Zr3TaC4 in Pm-3m was studied in DFT (LDA), where its density of states within about 0.2 eV of the Fermi level equals 0.216 states/eV per atom.
Within DFT-PBE, intermetallic TaW2 in Fmmm, #69 (ε = +1.5% along [010], all other strain components zero) is found to have a density of states within about 0.2 eV of the Fermi level of 0.468 states/eV per atom, a mean Fermi velocity of 7.335 10⁵ m/s, an energy relative to the unstrained cell of 4.220 meV/atom and a uniaxial stress, positive in tension of 5.464 GPa.